Computed values

r2SCAN gives substitutional Ni on Al sites at the (112)[1-10] symmetric tilt grain boundary of θ-phase CuAl2 (on the most open Al site of the GB, 1 solute/0.83 nm²) (remark: not checked against measurements) a segregation energy from a substitutional site in bulk CuAl2 (negative if bound) of -0.36 eV.
r2SCAN predicts that Cu in place of Al at the coincident-lattice interface between the Al-terminated (001) face of θ-CuAl2 and the N-terminated (0001) face of WC-type TaN (antisite in place of Al, 2.7 Å away from the interface plane, areal density one antisite per 1.08 nm², 3:15 cell matching, rotation angle 15°, TaN in-plane strains of 0.1% and -3.7%) (remark: not checked against measurements; an idealized interface, with no sites tried inside the TaN) has a segregation energy from a substitutional site in bulk CuAl2 (negative if bound) of -0.51 eV.
RPBE gives Co substituting for Al at the coincidence interface of Al-terminated θ-CuAl2(001) with Ti(0001) (areal solute density 1/1.08 nm⁻², commensurate 3:15 surface cells, θ = 15°, ε(Ti) = 0.1%, -3.6%) (remark: not checked against measurements; an idealized interface, with no sites tried inside the Ti; the partner has distorted; may depend strongly on the coverage; the interface was relaxed in a higher electronic state) a segregation energy from a substitutional site in bulk CuAl2 (negative if bound) (most stable site) of -0.97 eV.
r2SCAN+rVV10 gives Zr replacing Cu at the coincidence interface between the Al-terminated (001) face of θ-phase CuAl2 and a graphene bilayer (area per solute 1.08 nm², commensurate at 3:20 surface cells, twist angle of 15°, in-plane strains of 3.5% and -0.4% in the graphene) (remark: not checked against measurements; an idealized interface, with no sites tried inside the graphene; a lower, rearranged form isn't counted) a segregation energy from a substitutional site in bulk CuAl2 (negative if bound) (most stable site) of -1.25 eV.